Rb2Cd2F4BrCl (I4mm) by DFT-HSE06 (remark: doubtful: it includes the strain energy of another functional's geometry) → mixing energy relative to RbCdF2Cl and RbCdF2Br in the P4mm structure 1.925 meV/atom